We ran r2SCAN on HSE06 geometries on an oxygen divacancy in hafnium(IV) oxide (Pca2₁) (charge +1, spin 1/2, on the O site with 3 Hf at a mean 2.10 Å and the O site with 4 Hf at a mean 2.18 Å, about C1 symmetry, nucleus: O with 3 Hf at 2.05 to 2.16 Å, 2.11 Å from the atom with the most spin) (remark: the electron may be partly the host's own; in a test radical the isotropic part was over 25% off the all-electron value) and found that its ¹⁷O hyperfine coupling (Axx + Ayy + Azz)/3 is -12.7 MHz and its b(¹⁷O) in A∥ = a + 2b is -3.34 MHz.

We ran r2SCAN on HSE06 geometries on interstitial fluorine paired with arsenic at the silicon position in α-quartz silicon(IV) oxide (charge +1, spin 1/2, about C1 symmetry, nucleus: O with 2 Si at 1.65 Å, 1.93 Å from the atom with the most spin) (remark: in a test radical the isotropic part was over 25% off the all-electron value) and found that its ¹⁷O hyperfine coupling (Axx + Ayy + Azz)/3 is -129 MHz and its b(¹⁷O) in A∥ = a + 2b is -69.6 MHz.